Simulation summary

LDA predicts that Sn substituting for As in In2PAs (R3m) (1 in 7) has a computed gap between filled and empty levels of 0.000 eV. LDA predicts that BiSi₁₅ (P1, #1) (well-separated dopants) has a computed gap between filled and empty levels of 0.000 eV. PBE+D3(BJ) predicts that substitutional Sb on the W site in MoWSe₄ (P3̄m1, #164) (1 of 6 replaced) has a computed gap between filled and empty levels of 0.000 eV. HSE06@PBE gives C substituting for N (site 3 of 8) in YAl3N4 (Cm) (6.25% C) a computed gap between filled and empty levels of 1.612 eV, a net spin moment of the cell of 1 μB and a largest spin moment on one atom of 0.207 μB. GGA-PBEsol gives a neutral S-on-Hg antisite (site 1 of 6) in Hg6STe5 (P3m1) (36-atom cell) (remark: doubtful: the moment doesn't fit the electron count, so bands are partly filled on this k-mesh) a computed gap between filled and empty levels of 0.000 eV. GGA-PBE predicts that W2MoSi6 (C222) has a computed gap between filled and empty levels of 0.000 eV. r²SCAN predicts that Sb substituting for Se (site 2 of 4) in Cd3Hg3S2Se4 (P3m1) (8.33% Sb) (remark: doubtful: the moment doesn't fit the electron count, so bands are partly filled on this k-mesh) has a computed gap between filled and empty levels of 0.000 eV. r²SCAN gives a neutral S vacancy (site 1 of 2) in Pb₅S₃Se₂ (C2/m, #12) (cell size N_atoms = 30) a computed gap between filled and empty levels of 0.435 eV. rev-vdW-DF2 predicts that YGe₂InTe₅ (P3m1, #156) has a computed gap between filled and empty levels of 0.163 eV. GGA-PBE gives CdZnO₂ (Cm, #8) (+3% biaxial strain in the (101̄0) plane, indexed on the ordered cell) a computed gap between filled and empty levels of 0.024 eV. PBEsol0 predicts that N substituting for O (site 4 of 4) in ZnSiO3 (Imm2) (8.33% N) has a computed gap between filled and empty levels of 2.892 eV, a net spin moment of the cell of 1 μB and a largest spin moment on one atom of 0.554 μB. HSE predicts that substitutional Se on the S site in ZrSiS (P4/nmm, #129) (1 of 8 replaced) has a computed gap between filled and empty levels of 0.000 eV. GGA-PBEsol gives substitutional Nb on the Ta site in TaP (I4₁md, #109) (1 of 18 replaced) a computed gap between filled and empty levels of 0.000 eV. PBE+D3 gives In₆P₅As (P3m1, #156) a computed gap between filled and empty levels of 0.162 eV. GGA-PBE predicts that substitutional Ga on the Zn site (site 1 of 3) in Cd₃Zn₃S₅Te (P3m1, #156) (1 of 9 replaced) has a computed gap between filled and empty levels of 0.000 eV. HSE gives RbSn2AsBr2 (P-6m2) (remark: doubtful: the step to a band edge, which was taken from another method's bands, may not hold here) a computed gap between filled and empty levels of 0.000 eV. rev-vdW-DF2 predicts that a neutral native Sb interstitial in Sb₆Se₂Te₇ (C2/m, #12) (cell size N_atoms = 30) has a computed gap between filled and empty levels of 0.000 eV. r2SCAN+rVV10 predicts that substitutional Ge on the Al site (site 3 of 5) in GaAl₅As₄Sb₂ (P1, #1) (1 of 10 replaced) has a computed gap between filled and empty levels of 0.000 eV. PBE+D3(BJ) predicts that substitutional Se on the S site (next to 2 Sn and 1 Zr) in ZrSnS₄ (P2/m, #10) (1 of 16 replaced) has a computed gap between filled and empty levels of 0.000 eV. RPBE predicts that Ni substituting for Co (next to 6 Co, 1 Ge and 6 Si) in Co4GeSi3 (R3) (25% Ni) has a computed gap between filled and empty levels of 0.000 eV. GGA-PBE predicts that substitutional Bi on the Te site (site 1 of 3) in Ge₄STe₃ (Pm, #6) (8.33% Bi-doped) has a computed gap between filled and empty levels of 0.000 eV. HSE gives a neutral As-on-Nb antisite (next to 2 As and 4 P) in TaNbAsP (Cm, #8) (cell size N_atoms = 36) (remark: doubtful: the moment doesn't fit the electron count, so bands are partly filled on this k-mesh) a computed gap between filled and empty levels of 0.000 eV, a net spin moment of the cell of 1 μB and a largest spin moment on one atom of 0.230 μB. HSE predicts that a neutral Cl vacancy in Cs₂AgCrCl₆ (P3̄m1, #164) (cell size N_atoms = 30) has a computed gap between filled and empty levels of 2.391 eV, a net spin moment of the cell of 10 μB and a largest spin moment on one atom of 3.683 μB. LDA gives substitutional O on the N site (site 6 of 6) in In₂GaN₃ (P3m1, #156) (1 of 18 replaced) a computed gap between filled and empty levels of 0.000 eV. PBE+D3(BJ) gives a neutral S vacancy (site 4 of 6) in MoWS₃Se (P3m1, #156) (cell size N_atoms = 36) a computed gap between filled and empty levels of 0.179 eV. r²SCAN predicts that substitutional Cl on the Se site in SnSiS₂Se₂ (C2, #5) (25% Cl-doped) has a computed gap between filled and empty levels of 0.417 eV. GGA-PBEsol gives substitutional S on the As site in CuAlAsI (I2₁2₁2₁, #24) (25% S-doped) a computed gap between filled and empty levels of 0.000 eV. HSE predicts that a neutral Si vacancy (site 3 of 3) in orthorhombic BaSi₂ (cell size N_atoms = 24) has a computed gap between filled and empty levels of 0.714 eV, a net spin moment of the cell of 2 μB and a largest spin moment on one atom of 0.112 μB. HSE gives a neutral Mo vacancy (site 2 of 4) in Mo₄S₃Se₄Te (P3m1, #156) (cell size N_atoms = 48) (remark: doubtful: the step to a band edge, which was taken from another method's bands, may not hold here) a computed gap between filled and empty levels of 0.000 eV. LDA predicts that a neutral Ga vacancy (site 2 of 3) in Ga₃AlAs₂Bi₂ (P3m1, #156) (cell size N_atoms = 32) has a computed gap between filled and empty levels of 0.000 eV. GGA-PBE gives substitutional Pb on the In site (next to 1 As and 3 Sb) in In₃PAsSb (P3m1, #156) (1 of 12 replaced) a computed gap between filled and empty levels of 0.000 eV. PBE0 gives substitutional C on the N site in ScGa₂AlN₄ (P4̄2m, #111) (25% C-doped) a computed gap between filled and empty levels of 2.379 eV, a net spin moment of the cell of 1 μB and a largest spin moment on one atom of 0.380 μB.